First-principles data

LDA run on Pt4Ni8Al11Ga [I4/mmm, No. 139] finished: density of states N(E) averaged over approximately EF ± 0.4 eV = 0.400 states/eV per atom
r2SCAN+SOC run on TiNb2Mo5 [I4/mmm, No. 139], Cr-for-Mo substitution (next to 2 Mo, 4 Nb and 2 Ti), 20% Cr doping finished: density of states N(E) averaged over approximately EF ± 0.4 eV = 0.884 states/eV per atom
r2SCAN run on BaTeSe2 [P4mm, No. 99], Bi-for-Se substitution, 6.25% Bi doping (remark: doubtful) finished: density of states N(E) averaged over approximately EF ± 0.4 eV = 0.251 states/eV per atom
HSE06 run on A15 Ti3Ir, Hf-for-Ti substitution, substitution level 1/24 (remark: doubtful: the cells may differ in a second way, such as a distortion that only some of them made, so their differences needn't come from the stated change) finished: density of states N(E) averaged over approximately EF ± 0.4 eV = 0.821 states/eV per atom
PBEsol run on AcMnOTe2 [C2/m, No. 12], neutral Ac self-interstitial, 30-atom simulation cell (remark: not the ground state) finished: density of states N(E) averaged over approximately EF ± 0.4 eV = 0.518 states/eV per atom, spin polarization P close to the Fermi level = -16.27 %, total magnetic moment per cell = 23.14 Bohr magnetons, largest single-site spin moment (m_max) = 3.778 Bohr magnetons
LDA run on YCu4Ga6 [P-6m2, No. 187], Cd-for-Ga substitution (12-fold site), substitution level 1/18 finished: density of states N(E) averaged over approximately EF ± 0.4 eV = 0.321 states/eV per atom
AM05 run on YbNi4Au [F-43m], neutral Yb vacancy, 24-atom cell (remark: 4f moments left out) finished: density of states N(E) averaged over approximately EF ± 0.4 eV = 1.490 states/eV per atom, largest single-site spin moment (m_max) = 0.000 Bohr magnetons
r2SCAN-L run on Ca2Pt3Sn [R-3m] finished: density of states N(E) averaged over approximately EF ± 0.4 eV = 0.436 states/eV per atom